Computed values

Calculations on Re on Al's site in CuAu-ordered GaAlAs2 (space group P-4m2) (an ordered alloy) with HSE06 yield a distance from the Re atom to its nearest neighbour, As (charge -1) of 2.39 Å and a displacement of the Re atom from the lattice site (charge -1) of 0.10 Å.